Simulation summary

unsaturated bond on a Ge atom bonded to three other Ge atoms, close to the interface of GeO2 on Ge(001), model 2, in the germanium, 2.3 Å away from interface 1
functional: HSE
remark: one site in one model; one charge is only metastable; this method failed its lab check on Si and SiC
transition level above valence band of amorphous GeO2 (0/-1): 3.22 eV
transition level below conduction band of amorphous GeO2 (0/-1): 1.97 eV